Relaxed structures from a DFT study of an adlayer of hfac on Ir(100)

They can include metastable forms and reference structures, such as a clean host or a free molecule. Learned potentials proposed many of the starting structures, and made any amorphous part.

A slab (C20F24H4Ir125O8), relaxed in rev-vdW-DF2 with the first 75 atoms held:
181
Lattice="13.643 0 0 0 13.643 0 0 0 27.5" pbc="T T F"
Ir 0 0 6
Ir 2.729 0 6
Ir 5.457 0 6
Ir 8.186 0 6
Ir 10.914 0 6
Ir 0 2.729 6
Ir 2.729 2.729 6
Ir 5.457 2.729 6
Ir 8.186 2.729 6
Ir 10.914 2.729 6
Ir 0 5.457 6
Ir 2.729 5.457 6
Ir 5.457 5.457 6
Ir 8.186 5.457 6
Ir 10.914 5.457 6
Ir 0 8.186 6
Ir 2.729 8.186 6
Ir 5.457 8.186 6
Ir 8.186 8.186 6
Ir 10.914 8.186 6
Ir 0 10.914 6
Ir 2.729 10.914 6
Ir 5.457 10.914 6
Ir 8.186 10.914 6
Ir 10.914 10.914 6
Ir 1.364 1.364 7.929
Ir 4.093 1.364 7.929
Ir 6.822 1.364 7.929
Ir 9.55 1.364 7.929
Ir 12.279 1.364 7.929
Ir 1.364 4.093 7.929
Ir 4.093 4.093 7.929
Ir 6.822 4.093 7.929
Ir 9.55 4.093 7.929
Ir 12.279 4.093 7.929
Ir 1.364 6.822 7.929
Ir 4.093 6.822 7.929
Ir 6.822 6.822 7.929
Ir 9.55 6.822 7.929
Ir 12.279 6.822 7.929
Ir 1.364 9.55 7.929
Ir 4.093 9.55 7.929
Ir 6.822 9.55 7.929
Ir 9.55 9.55 7.929
Ir 12.279 9.55 7.929
Ir 1.364 12.279 7.929
Ir 4.093 12.279 7.929
Ir 6.822 12.279 7.929
Ir 9.55 12.279 7.929
Ir 12.279 12.279 7.929
Ir 0 0 9.859
Ir 2.729 0 9.859
Ir 5.457 0 9.859
Ir 8.186 0 9.859
Ir 10.914 0 9.859
Ir 0 2.729 9.859
Ir 2.729 2.729 9.859
Ir 5.457 2.729 9.859
Ir 8.186 2.729 9.859
Ir 10.914 2.729 9.859
Ir 0 5.457 9.859
Ir 2.729 5.457 9.859
Ir 5.457 5.457 9.859
Ir 8.186 5.457 9.859
Ir 10.914 5.457 9.859
Ir 0 8.186 9.859
Ir 2.729 8.186 9.859
Ir 5.457 8.186 9.859
Ir 8.186 8.186 9.859
Ir 10.914 8.186 9.859
Ir 0 10.914 9.859
Ir 2.729 10.914 9.859
Ir 5.457 10.914 9.859
Ir 8.186 10.914 9.859
Ir 10.914 10.914 9.859
Ir 6.867 1.333 11.82
Ir 9.549 1.344 11.833
Ir 1.35 1.381 11.808
Ir 4.083 1.362 11.78
Ir 12.249 1.374 11.82
Ir 1.395 4.078 11.811
Ir 4.095 4.103 11.793
Ir 6.834 4.108 11.785
Ir 9.561 4.082 11.786
Ir 12.281 4.09 11.783
Ir 1.368 6.796 11.843
Ir 4.081 6.843 11.814
Ir 6.817 6.796 11.834
Ir 9.531 6.839 11.791
Ir 12.304 6.837 11.798
Ir 1.364 9.541 11.806
Ir 6.823 9.54 11.797
Ir 4.094 9.551 11.807
Ir 9.539 9.55 11.79
Ir 12.279 9.568 11.811
Ir 1.371 12.26 11.832
Ir 4.086 12.275 11.81
Ir 6.807 12.301 11.804
Ir 9.563 12.295 11.798
Ir 12.302 12.254 11.815
Ir 0.016 0.006 13.602
Ir 5.505 2.74 13.574
Ir 10.929 5.523 13.579
Ir 5.489 8.191 13.619
Ir 8.187 8.182 13.628
Ir 10.9 8.204 13.599
Ir 5.482 10.928 13.611
Ir 10.935 0.03 13.686
Ir 5.38 0.089 13.734
Ir 0.029 2.663 13.664
Ir 8.097 2.748 13.654
Ir 5.525 5.446 13.681
Ir 8.262 5.422 13.715
Ir 2.687 5.48 13.662
Ir 13.621 5.49 13.658
Ir 2.804 8.185 13.738
Ir 13.599 8.174 13.71
Ir 2.758 10.934 13.68
Ir 8.178 10.903 13.652
Ir 10.859 10.916 13.668
Ir 13.612 10.939 13.716
Ir 2.718 13.543 13.663
Ir 8.18 13.628 13.708
Ir 11.031 2.724 13.821
Ir 2.71 2.848 13.806
O 3.047 1.207 15.18
O 9.373 3.11 15.204
O 13.212 4.088 15.209
O 4.1 5.015 15.211
C 4.434 1.235 15.488
C 3.706 3.685 15.502
C 11.877 3.718 15.511
C 9.441 4.498 15.486
C 4.858 2.682 15.559
C 10.896 4.89 15.561
C 1.465 8.332 15.604
O 13.626 10.308 15.641
O 2.751 10.427 15.617
C 8.678 11.627 15.582
O 8.419 12.974 15.584
C 0.117 8.96 15.668
C 2.729 9.081 15.69
C 10.197 11.248 15.684
O 11.219 13.416 15.732
H 1.507 7.34 16.058
H 10.288 10.309 16.235
H 5.668 2.91 16.265
H 11.146 5.7 16.26
C 10.984 12.317 16.286
F 4.976 8.962 16.519
F 11.577 8.554 16.622
F 12.975 1.945 16.715
F 7.351 4.438 16.682
F 1.975 4.87 16.695
C 8.631 4.875 16.739
C 7.896 10.969 16.739
F 6.575 11.204 16.651
F 4.249 12.806 16.682
C 4.719 0.422 16.763
C 12.019 2.891 16.821
C 2.848 3.836 16.795
C 12.906 8.33 16.788
C 3.702 8.585 16.777
F 8.085 9.626 16.779
F 8.614 6.22 16.887
F 13.07 6.984 16.862
F 3.687 7.244 16.911
F 6.051 0.386 16.988
F 2.136 2.744 17.103
F 10.881 2.287 17.197
C 11.538 12.232 17.731
F 12.852 12.517 17.739
F 4.143 1.001 17.843
F 12.388 3.736 17.82
F 3.677 4.107 17.834
F 9.18 4.351 17.856
F 8.323 11.47 17.926
F 13.262 8.848 17.979
F 3.35 9.127 17.963
F 11.357 11.009 18.258
F 10.897 13.131 18.503

A slab (C20F24H4Ir125O8), relaxed in rev-vdW-DF2 with the first 75 atoms held:
181
Lattice="13.643 0 0 0 13.643 0 0 0 27.5" pbc="T T F"
Ir 0 0 6
Ir 2.729 0 6
Ir 5.457 0 6
Ir 8.186 0 6
Ir 10.914 0 6
Ir 0 2.729 6
Ir 2.729 2.729 6
Ir 5.457 2.729 6
Ir 8.186 2.729 6
Ir 10.914 2.729 6
Ir 0 5.457 6
Ir 2.729 5.457 6
Ir 5.457 5.457 6
Ir 8.186 5.457 6
Ir 10.914 5.457 6
Ir 0 8.186 6
Ir 2.729 8.186 6
Ir 5.457 8.186 6
Ir 8.186 8.186 6
Ir 10.914 8.186 6
Ir 0 10.914 6
Ir 2.729 10.914 6
Ir 5.457 10.914 6
Ir 8.186 10.914 6
Ir 10.914 10.914 6
Ir 1.364 1.364 7.929
Ir 4.093 1.364 7.929
Ir 6.822 1.364 7.929
Ir 9.55 1.364 7.929
Ir 12.279 1.364 7.929
Ir 1.364 4.093 7.929
Ir 4.093 4.093 7.929
Ir 6.822 4.093 7.929
Ir 9.55 4.093 7.929
Ir 12.279 4.093 7.929
Ir 1.364 6.822 7.929
Ir 4.093 6.822 7.929
Ir 6.822 6.822 7.929
Ir 9.55 6.822 7.929
Ir 12.279 6.822 7.929
Ir 1.364 9.55 7.929
Ir 4.093 9.55 7.929
Ir 6.822 9.55 7.929
Ir 9.55 9.55 7.929
Ir 12.279 9.55 7.929
Ir 1.364 12.279 7.929
Ir 4.093 12.279 7.929
Ir 6.822 12.279 7.929
Ir 9.55 12.279 7.929
Ir 12.279 12.279 7.929
Ir 0 0 9.859
Ir 2.729 0 9.859
Ir 5.457 0 9.859
Ir 8.186 0 9.859
Ir 10.914 0 9.859
Ir 0 2.729 9.859
Ir 2.729 2.729 9.859
Ir 5.457 2.729 9.859
Ir 8.186 2.729 9.859
Ir 10.914 2.729 9.859
Ir 0 5.457 9.859
Ir 2.729 5.457 9.859
Ir 5.457 5.457 9.859
Ir 8.186 5.457 9.859
Ir 10.914 5.457 9.859
Ir 0 8.186 9.859
Ir 2.729 8.186 9.859
Ir 5.457 8.186 9.859
Ir 8.186 8.186 9.859
Ir 10.914 8.186 9.859
Ir 0 10.914 9.859
Ir 2.729 10.914 9.859
Ir 5.457 10.914 9.859
Ir 8.186 10.914 9.859
Ir 10.914 10.914 9.859
Ir 1.35 1.375 11.813
Ir 4.114 1.373 11.832
Ir 6.815 1.354 11.799
Ir 9.533 1.369 11.822
Ir 12.276 1.359 11.807
Ir 1.373 4.078 11.785
Ir 4.12 4.116 11.818
Ir 6.818 4.097 11.793
Ir 9.563 4.097 11.785
Ir 12.287 4.068 11.778
Ir 1.391 6.802 11.784
Ir 4.072 6.821 11.84
Ir 6.813 6.826 11.79
Ir 9.589 6.843 11.833
Ir 12.262 6.829 11.784
Ir 4.113 9.538 11.809
Ir 9.514 9.544 11.844
Ir 1.366 9.565 11.764
Ir 6.838 9.569 11.832
Ir 12.271 9.55 11.787
Ir 1.357 12.281 11.798
Ir 4.08 12.273 11.8
Ir 6.819 12.289 11.8
Ir 9.557 12.262 11.815
Ir 12.299 12.258 11.821
Ir 0.015 5.49 13.571
Ir 8.255 5.451 13.594
Ir 13.64 8.145 13.566
Ir 2.792 10.913 13.622
Ir 0 13.64 13.633
Ir 2.708 13.638 13.609
Ir 10.929 13.639 13.613
Ir 8.222 0.019 13.689
Ir 2.754 2.671 13.656
Ir 5.413 2.718 13.658
Ir 10.795 2.719 13.665
Ir 8.235 2.76 13.666
Ir 11.009 5.396 13.723
Ir 2.707 5.51 13.683
Ir 8.128 8.093 13.731
Ir 10.936 8.124 13.692
Ir 2.651 8.231 13.696
Ir 5.454 8.286 13.664
Ir 5.447 10.898 13.661
Ir 8.214 10.917 13.712
Ir 10.909 10.949 13.659
Ir 5.379 13.639 13.744
Ir 0.117 2.68 13.81
Ir 5.421 5.355 13.825
Ir 13.541 10.958 13.851
O 12.116 3.051 15.174
O 6.812 3.176 15.209
O 2.29 4.071 15.213
O 5.79 6.998 15.191
O 11.369 9.541 15.22
O 1.55 10.539 15.201
C 0.957 3.683 15.5
C 12.162 4.44 15.48
C 6.43 4.521 15.51
C 7.178 6.958 15.492
C 1.498 9.15 15.479
C 12.706 9.911 15.522
C 13.615 4.848 15.553
C 7.591 5.511 15.568
C 0.046 8.743 15.552
O 5.509 11.366 15.603
O 8.252 11.586 15.628
C 6.718 13.512 15.598
C 5.487 12.709 15.691
C 8.087 12.927 15.664
H 6.642 0.859 16.049
H 8.392 5.277 16.281
H 0.22 5.644 16.271
H 13.442 7.935 16.256
F 10.28 13.623 16.423
F 3.245 12.733 16.547
F 3.605 9.227 16.629
F 2.053 1.892 16.669
F 4.676 3.404 16.714
C 7.49 7.8 16.745
C 2.333 8.798 16.722
F 6.911 9.011 16.693
C 8.965 13.611 16.744
C 1.087 2.824 16.792
F 10.182 4.078 16.784
C 5.593 4.385 16.814
C 11.367 4.728 16.765
C 4.512 13.136 16.803
F 8.605 1.259 16.942
F 11.131 6.059 16.886
F 2.343 7.45 16.896
F 8.829 7.96 16.87
C 12.591 10.692 16.863
F 11.522 11.504 16.87
F 4.505 0.824 16.989
F 13.597 2.186 17.131
F 0.031 11.437 17.146
F 4.947 5.511 17.156
F 1.429 3.64 17.821
F 6.433 4.06 17.832
F 1.799 9.343 17.837
F 12.048 4.346 17.867
F 7.053 7.181 17.867
F 12.429 9.793 17.87
F 8.833 12.957 17.913
F 4.894 12.555 17.963

A slab (C25F30H5Ir125O10), relaxed in rev-vdW-DF2 with the first 75 atoms held:
195
Lattice="13.643 0 0 0 13.643 0 0 0 27.5" pbc="T T F"
Ir 0 0 6
Ir 2.729 0 6
Ir 5.457 0 6
Ir 8.186 0 6
Ir 10.914 0 6
Ir 0 2.729 6
Ir 2.729 2.729 6
Ir 5.457 2.729 6
Ir 8.186 2.729 6
Ir 10.914 2.729 6
Ir 0 5.457 6
Ir 2.729 5.457 6
Ir 5.457 5.457 6
Ir 8.186 5.457 6
Ir 10.914 5.457 6
Ir 0 8.186 6
Ir 2.729 8.186 6
Ir 5.457 8.186 6
Ir 8.186 8.186 6
Ir 10.914 8.186 6
Ir 0 10.914 6
Ir 2.729 10.914 6
Ir 5.457 10.914 6
Ir 8.186 10.914 6
Ir 10.914 10.914 6
Ir 1.364 1.364 7.929
Ir 4.093 1.364 7.929
Ir 6.822 1.364 7.929
Ir 9.55 1.364 7.929
Ir 12.279 1.364 7.929
Ir 1.364 4.093 7.929
Ir 4.093 4.093 7.929
Ir 6.822 4.093 7.929
Ir 9.55 4.093 7.929
Ir 12.279 4.093 7.929
Ir 1.364 6.822 7.929
Ir 4.093 6.822 7.929
Ir 6.822 6.822 7.929
Ir 9.55 6.822 7.929
Ir 12.279 6.822 7.929
Ir 1.364 9.55 7.929
Ir 4.093 9.55 7.929
Ir 6.822 9.55 7.929
Ir 9.55 9.55 7.929
Ir 12.279 9.55 7.929
Ir 1.364 12.279 7.929
Ir 4.093 12.279 7.929
Ir 6.822 12.279 7.929
Ir 9.55 12.279 7.929
Ir 12.279 12.279 7.929
Ir 0 0 9.859
Ir 2.729 0 9.859
Ir 5.457 0 9.859
Ir 8.186 0 9.859
Ir 10.914 0 9.859
Ir 0 2.729 9.859
Ir 2.729 2.729 9.859
Ir 5.457 2.729 9.859
Ir 8.186 2.729 9.859
Ir 10.914 2.729 9.859
Ir 0 5.457 9.859
Ir 2.729 5.457 9.859
Ir 5.457 5.457 9.859
Ir 8.186 5.457 9.859
Ir 10.914 5.457 9.859
Ir 0 8.186 9.859
Ir 2.729 8.186 9.859
Ir 5.457 8.186 9.859
Ir 8.186 8.186 9.859
Ir 10.914 8.186 9.859
Ir 0 10.914 9.859
Ir 2.729 10.914 9.859
Ir 5.457 10.914 9.859
Ir 8.186 10.914 9.859
Ir 10.914 10.914 9.859
Ir 1.335 1.37 11.816
Ir 4.143 1.358 11.844
Ir 6.825 1.363 11.787
Ir 9.51 1.367 11.833
Ir 12.271 1.355 11.796
Ir 4.091 4.121 11.806
Ir 6.804 4.081 11.809
Ir 9.563 4.082 11.778
Ir 12.304 4.094 11.807
Ir 1.387 6.797 11.792
Ir 6.822 6.835 11.811
Ir 9.568 6.836 11.775
Ir 12.283 6.821 11.784
Ir 4.063 9.533 11.834
Ir 6.816 9.54 11.807
Ir 9.524 9.54 11.813
Ir 1.382 9.569 11.81
Ir 12.265 9.559 11.785
Ir 1.332 12.286 11.801
Ir 4.089 12.273 11.796
Ir 6.806 12.292 11.801
Ir 9.543 12.285 11.809
Ir 12.261 12.282 11.805
Ir 1.364 4.058 11.852
Ir 4.102 6.84 11.861
Ir 8.261 5.474 13.577
Ir 10.934 5.471 13.59
Ir 10.93 8.195 13.602
Ir 13.631 8.183 13.633
Ir 5.435 10.906 13.618
Ir 10.907 10.899 13.617
Ir 13.605 10.889 13.6
Ir 2.688 13.63 13.594
Ir 8.219 0.003 13.666
Ir 10.903 0.029 13.677
Ir 0.001 2.724 13.704
Ir 2.691 2.695 13.659
Ir 5.477 2.734 13.716
Ir 10.906 2.736 13.66
Ir 8.225 2.752 13.669
Ir 2.772 5.431 13.691
Ir 5.549 5.457 13.731
Ir 13.639 5.505 13.683
Ir 2.707 8.177 13.699
Ir 5.46 8.181 13.699
Ir 8.224 8.201 13.691
Ir 2.71 10.932 13.705
Ir 8.149 10.929 13.68
Ir 13.636 13.594 13.692
Ir 5.35 13.625 13.904
O 4.063 2.223 15.213
O 6.834 3.342 15.227
O 7.017 13.049 15.268
C 6.632 4.733 15.48
C 7.256 11.651 15.484
C 4.285 0.857 15.559
C 11.639 2.266 15.582
O 12.992 2.506 15.597
C 8.046 5.346 15.646
C 0.7 7.715 15.568
O 2.052 7.965 15.58
C 2.896 0.178 15.665
C 11.217 0.749 15.667
O 2.476 5.21 15.732
C 0.298 6.213 15.702
O 5.585 8.55 15.746
C 5.883 10.966 15.666
O 8.224 7.774 15.761
O 2.742 11.392 15.804
O 13.382 13.381 15.824
H 2.201 0.906 16.12
H 8.662 4.578 16.129
H 10.257 0.688 16.188
H 12.995 6.124 16.247
H 5.255 11.676 16.221
C 1.352 5.387 16.263
C 8.318 6.637 16.278
C 5.7 9.652 16.315
C 2.713 12.519 16.343
C 12.25 13.608 16.32
F 9.466 11.92 16.41
F 0.297 9.866 16.526
F 11.183 4.367 16.646
F 12.348 8.389 16.73
C 0.047 8.551 16.683
C 8.198 11.538 16.703
C 11.017 3.028 16.766
F 4.653 4.276 16.787
C 5.862 4.837 16.819
C 5.023 0.921 16.927
F 6.251 1.443 16.869
F 9.684 2.792 16.891
F 8.255 10.253 17.129
F 5.718 6.142 17.163
F 10.344 6.88 17.44
F 5.133 13.318 17.464
F 1.55 3.402 17.562
C 1.228 4.708 17.649
C 9.024 6.667 17.665
F 7.79 12.303 17.733
F 4.302 1.658 17.801
F 6.562 4.233 17.81
C 5.375 9.557 17.831
F 12.109 11.757 17.812
C 12.027 13.1 17.772
F 11.598 2.653 17.928
F 0.542 8.181 17.892
C 2.314 12.484 17.857
F 4.047 9.33 17.954
F 1.199 11.758 18.015
F 13.628 4.813 18.148
F 10.82 13.463 18.245
F 2.094 0.084 18.323
F 8.896 5.513 18.337
F 8.564 7.666 18.427
F 6.031 8.542 18.406
F 2.085 5.301 18.505
F 5.684 10.69 18.483
F 3.277 11.916 18.601
F 12.96 13.627 18.585

A slab (C25F30H5Ir125O10), relaxed in rev-vdW-DF2 with the first 75 atoms held:
195
Lattice="13.643 0 0 0 13.643 0 0 0 27.5" pbc="T T F"
Ir 0 0 6
Ir 2.729 0 6
Ir 5.457 0 6
Ir 8.186 0 6
Ir 10.914 0 6
Ir 0 2.729 6
Ir 2.729 2.729 6
Ir 5.457 2.729 6
Ir 8.186 2.729 6
Ir 10.914 2.729 6
Ir 0 5.457 6
Ir 2.729 5.457 6
Ir 5.457 5.457 6
Ir 8.186 5.457 6
Ir 10.914 5.457 6
Ir 0 8.186 6
Ir 2.729 8.186 6
Ir 5.457 8.186 6
Ir 8.186 8.186 6
Ir 10.914 8.186 6
Ir 0 10.914 6
Ir 2.729 10.914 6
Ir 5.457 10.914 6
Ir 8.186 10.914 6
Ir 10.914 10.914 6
Ir 1.364 1.364 7.929
Ir 4.093 1.364 7.929
Ir 6.822 1.364 7.929
Ir 9.55 1.364 7.929
Ir 12.279 1.364 7.929
Ir 1.364 4.093 7.929
Ir 4.093 4.093 7.929
Ir 6.822 4.093 7.929
Ir 9.55 4.093 7.929
Ir 12.279 4.093 7.929
Ir 1.364 6.822 7.929
Ir 4.093 6.822 7.929
Ir 6.822 6.822 7.929
Ir 9.55 6.822 7.929
Ir 12.279 6.822 7.929
Ir 1.364 9.55 7.929
Ir 4.093 9.55 7.929
Ir 6.822 9.55 7.929
Ir 9.55 9.55 7.929
Ir 12.279 9.55 7.929
Ir 1.364 12.279 7.929
Ir 4.093 12.279 7.929
Ir 6.822 12.279 7.929
Ir 9.55 12.279 7.929
Ir 12.279 12.279 7.929
Ir 0 0 9.859
Ir 2.729 0 9.859
Ir 5.457 0 9.859
Ir 8.186 0 9.859
Ir 10.914 0 9.859
Ir 0 2.729 9.859
Ir 2.729 2.729 9.859
Ir 5.457 2.729 9.859
Ir 8.186 2.729 9.859
Ir 10.914 2.729 9.859
Ir 0 5.457 9.859
Ir 2.729 5.457 9.859
Ir 5.457 5.457 9.859
Ir 8.186 5.457 9.859
Ir 10.914 5.457 9.859
Ir 0 8.186 9.859
Ir 2.729 8.186 9.859
Ir 5.457 8.186 9.859
Ir 8.186 8.186 9.859
Ir 10.914 8.186 9.859
Ir 0 10.914 9.859
Ir 2.729 10.914 9.859
Ir 5.457 10.914 9.859
Ir 8.186 10.914 9.859
Ir 10.914 10.914 9.859
Ir 1.336 1.37 11.816
Ir 4.142 1.359 11.843
Ir 6.825 1.363 11.787
Ir 9.51 1.367 11.834
Ir 12.271 1.355 11.796
Ir 4.091 4.121 11.806
Ir 6.804 4.081 11.809
Ir 9.563 4.081 11.779
Ir 12.304 4.094 11.807
Ir 1.387 6.797 11.792
Ir 6.822 6.835 11.811
Ir 9.568 6.836 11.775
Ir 12.282 6.822 11.783
Ir 4.062 9.533 11.835
Ir 6.815 9.54 11.808
Ir 9.524 9.54 11.814
Ir 1.382 9.569 11.81
Ir 12.265 9.559 11.785
Ir 1.332 12.287 11.802
Ir 4.088 12.273 11.796
Ir 6.806 12.292 11.802
Ir 9.542 12.285 11.81
Ir 12.261 12.283 11.806
Ir 1.365 4.058 11.852
Ir 4.101 6.84 11.862
Ir 8.26 5.473 13.577
Ir 10.934 5.471 13.59
Ir 10.929 8.195 13.602
Ir 13.631 8.183 13.634
Ir 5.434 10.907 13.618
Ir 10.907 10.899 13.618
Ir 13.605 10.889 13.601
Ir 2.688 13.63 13.594
Ir 8.218 0.002 13.668
Ir 10.903 0.03 13.679
Ir 0.001 2.725 13.704
Ir 2.69 2.695 13.661
Ir 5.477 2.733 13.716
Ir 10.906 2.737 13.661
Ir 8.225 2.752 13.669
Ir 2.771 5.43 13.692
Ir 5.548 5.457 13.731
Ir 13.639 5.505 13.682
Ir 2.707 8.177 13.699
Ir 5.461 8.181 13.7
Ir 8.224 8.2 13.692
Ir 2.71 10.932 13.705
Ir 8.149 10.929 13.681
Ir 13.636 13.593 13.692
Ir 5.352 13.626 13.903
O 4.064 2.222 15.213
O 6.833 3.341 15.228
O 7.018 13.048 15.27
C 6.629 4.732 15.481
C 7.254 11.648 15.485
C 4.286 0.857 15.559
C 11.64 2.271 15.583
O 12.993 2.51 15.598
C 8.044 5.346 15.646
C 0.7 7.716 15.568
O 2.051 7.964 15.58
C 2.897 0.179 15.665
C 11.217 0.756 15.668
O 2.474 5.213 15.734
C 0.297 6.211 15.698
O 5.584 8.55 15.747
C 5.879 10.968 15.667
O 8.225 7.772 15.763
O 2.735 11.394 15.806
O 13.38 13.383 15.824
H 2.204 0.909 16.118
H 8.66 4.578 16.131
H 10.257 0.695 16.19
H 12.994 6.126 16.244
H 5.254 11.679 16.224
C 1.353 5.396 16.269
C 8.313 6.635 16.282
C 5.691 9.654 16.315
C 2.709 12.522 16.344
C 12.248 13.612 16.319
F 9.462 11.908 16.419
F 0.293 9.863 16.532
F 11.188 4.377 16.646
F 12.349 8.382 16.738
C 0.047 8.548 16.687
C 8.192 11.531 16.707
C 11.02 3.037 16.766
F 4.649 4.276 16.787
C 5.86 4.836 16.819
C 5.023 0.921 16.928
F 6.25 1.444 16.872
F 9.687 2.805 16.893
F 8.242 10.246 17.133
F 5.717 6.141 17.163
F 10.32 6.911 17.474
F 5.134 13.317 17.464
F 1.557 3.432 17.599
C 1.236 4.739 17.666
C 9.002 6.665 17.676
F 7.783 12.297 17.737
F 4.3 1.656 17.802
F 6.559 4.231 17.811
C 5.346 9.564 17.828
F 12.103 11.761 17.812
C 12.023 13.104 17.772
F 11.601 2.662 17.929
F 0.547 8.177 17.894
F 4.013 9.359 17.934
C 2.305 12.493 17.857
F 1.197 11.758 18.016
F 13.637 4.852 18.168
F 10.816 13.468 18.244
F 2.074 0.094 18.314
F 8.893 5.502 18.336
F 8.507 7.644 18.444
F 5.977 8.537 18.41
F 2.095 5.345 18.511
F 5.667 10.69 18.484
F 3.27 11.938 18.609
F 12.956 13.629 18.586

A slab (C25F30H5Ir125O10), relaxed in rev-vdW-DF2 with the first 75 atoms held:
195
Lattice="13.643 0 0 0 13.643 0 0 0 27.5" pbc="T T F"
Ir 0 0 6
Ir 2.729 0 6
Ir 5.457 0 6
Ir 8.186 0 6
Ir 10.914 0 6
Ir 0 2.729 6
Ir 2.729 2.729 6
Ir 5.457 2.729 6
Ir 8.186 2.729 6
Ir 10.914 2.729 6
Ir 0 5.457 6
Ir 2.729 5.457 6
Ir 5.457 5.457 6
Ir 8.186 5.457 6
Ir 10.914 5.457 6
Ir 0 8.186 6
Ir 2.729 8.186 6
Ir 5.457 8.186 6
Ir 8.186 8.186 6
Ir 10.914 8.186 6
Ir 0 10.914 6
Ir 2.729 10.914 6
Ir 5.457 10.914 6
Ir 8.186 10.914 6
Ir 10.914 10.914 6
Ir 1.364 1.364 7.929
Ir 4.093 1.364 7.929
Ir 6.822 1.364 7.929
Ir 9.55 1.364 7.929
Ir 12.279 1.364 7.929
Ir 1.364 4.093 7.929
Ir 4.093 4.093 7.929
Ir 6.822 4.093 7.929
Ir 9.55 4.093 7.929
Ir 12.279 4.093 7.929
Ir 1.364 6.822 7.929
Ir 4.093 6.822 7.929
Ir 6.822 6.822 7.929
Ir 9.55 6.822 7.929
Ir 12.279 6.822 7.929
Ir 1.364 9.55 7.929
Ir 4.093 9.55 7.929
Ir 6.822 9.55 7.929
Ir 9.55 9.55 7.929
Ir 12.279 9.55 7.929
Ir 1.364 12.279 7.929
Ir 4.093 12.279 7.929
Ir 6.822 12.279 7.929
Ir 9.55 12.279 7.929
Ir 12.279 12.279 7.929
Ir 0 0 9.859
Ir 2.729 0 9.859
Ir 5.457 0 9.859
Ir 8.186 0 9.859
Ir 10.914 0 9.859
Ir 0 2.729 9.859
Ir 2.729 2.729 9.859
Ir 5.457 2.729 9.859
Ir 8.186 2.729 9.859
Ir 10.914 2.729 9.859
Ir 0 5.457 9.859
Ir 2.729 5.457 9.859
Ir 5.457 5.457 9.859
Ir 8.186 5.457 9.859
Ir 10.914 5.457 9.859
Ir 0 8.186 9.859
Ir 2.729 8.186 9.859
Ir 5.457 8.186 9.859
Ir 8.186 8.186 9.859
Ir 10.914 8.186 9.859
Ir 0 10.914 9.859
Ir 2.729 10.914 9.859
Ir 5.457 10.914 9.859
Ir 8.186 10.914 9.859
Ir 10.914 10.914 9.859
Ir 1.335 1.37 11.816
Ir 4.142 1.359 11.844
Ir 6.825 1.363 11.787
Ir 9.51 1.367 11.834
Ir 12.271 1.355 11.796
Ir 4.092 4.121 11.806
Ir 6.804 4.081 11.809
Ir 9.563 4.081 11.779
Ir 12.304 4.094 11.807
Ir 1.387 6.797 11.792
Ir 6.822 6.835 11.811
Ir 9.568 6.836 11.776
Ir 12.282 6.822 11.783
Ir 4.062 9.533 11.834
Ir 6.815 9.54 11.808
Ir 9.524 9.54 11.814
Ir 1.382 9.569 11.81
Ir 12.265 9.559 11.785
Ir 1.331 12.287 11.802
Ir 4.088 12.273 11.796
Ir 6.806 12.292 11.802
Ir 9.542 12.285 11.81
Ir 12.261 12.283 11.806
Ir 1.365 4.058 11.852
Ir 4.102 6.84 11.862
Ir 8.26 5.474 13.577
Ir 10.935 5.471 13.59
Ir 10.929 8.195 13.602
Ir 13.631 8.183 13.634
Ir 5.434 10.906 13.618
Ir 10.907 10.899 13.618
Ir 13.605 10.889 13.601
Ir 2.688 13.63 13.594
Ir 8.219 0.002 13.667
Ir 10.903 0.03 13.679
Ir 0.001 2.725 13.704
Ir 2.69 2.695 13.66
Ir 5.477 2.733 13.716
Ir 10.906 2.737 13.661
Ir 8.225 2.751 13.669
Ir 2.772 5.43 13.692
Ir 5.549 5.457 13.732
Ir 13.639 5.505 13.682
Ir 2.707 8.177 13.699
Ir 5.461 8.181 13.699
Ir 8.224 8.201 13.692
Ir 2.71 10.932 13.705
Ir 8.149 10.929 13.681
Ir 13.636 13.593 13.692
Ir 5.351 13.626 13.904
O 4.064 2.223 15.213
O 6.834 3.34 15.228
O 7.016 13.048 15.268
C 6.63 4.731 15.481
C 7.253 11.649 15.485
C 4.285 0.858 15.56
C 11.64 2.27 15.583
O 12.993 2.51 15.598
C 8.044 5.346 15.646
C 0.7 7.716 15.568
O 2.051 7.965 15.58
C 2.896 0.18 15.665
C 11.217 0.755 15.668
O 2.476 5.212 15.734
C 0.298 6.21 15.698
O 5.582 8.55 15.747
C 5.879 10.968 15.667
O 8.219 7.772 15.763
O 2.735 11.395 15.806
O 13.381 13.383 15.825
H 2.202 0.91 16.118
H 8.661 4.579 16.131
H 10.258 0.693 16.191
H 12.996 6.124 16.244
H 5.252 11.678 16.222
C 1.355 5.395 16.268
C 8.309 6.637 16.282
C 5.691 9.654 16.315
C 2.709 12.522 16.344
C 12.248 13.611 16.32
F 9.462 11.912 16.416
F 0.292 9.862 16.533
F 11.188 4.374 16.648
F 12.348 8.38 16.737
C 0.046 8.546 16.687
C 8.192 11.534 16.706
C 11.019 3.034 16.767
F 4.649 4.276 16.787
C 5.861 4.834 16.82
C 5.022 0.921 16.928
F 6.249 1.444 16.872
F 9.686 2.802 16.893
F 8.244 10.248 17.133
F 5.72 6.138 17.166
F 10.319 6.901 17.469
F 5.133 13.317 17.463
F 1.562 3.43 17.597
C 1.237 4.737 17.665
C 9 6.668 17.676
F 7.784 12.3 17.735
F 4.299 1.655 17.802
F 6.559 4.226 17.81
C 5.349 9.564 17.829
F 12.104 11.76 17.812
C 12.024 13.103 17.772
F 11.6 2.659 17.929
F 0.545 8.175 17.894
F 4.017 9.357 17.937
C 2.306 12.492 17.857
F 1.197 11.758 18.017
F 13.638 4.846 18.165
F 10.816 13.467 18.244
F 2.075 0.094 18.315
F 8.882 5.508 18.34
F 8.516 7.655 18.439
F 5.983 8.539 18.41
F 2.094 5.345 18.511
F 5.669 10.691 18.484
F 3.271 11.937 18.609
F 12.956 13.629 18.587
